Calculated properties

Calculations on the (100) face of magnesium boronitride [P4/mmm] (terminated by half a plane of Mg$_2$N over MgBN$_2$, from the bulk band edges) with HSE06 hybrid DFT yield an electron affinity of 2.02 eV.